DFT results

Task: estimate the HISS result for a (100)-oriented surface of Au2Ag in Pnma, No. 62 (8.7 Å slab).
Answer: calculated bandgap 0.00 eV

Q: What does HSE give for ScNi2Cu4 in I4/mmm, No. 139?
A: The calculated bandgap is 0.00 eV.

Q: What does HSEsol+SOC give for the (11-20) surface of BaCaAu2As2 in P-3m1 (8.9 Å film)?
A: The calculated bandgap is 0.25 eV.

Q: What does HSE06+D3 give for Zr3S5Te in R3, No. 146?
A: The calculated bandgap is 1.37 eV.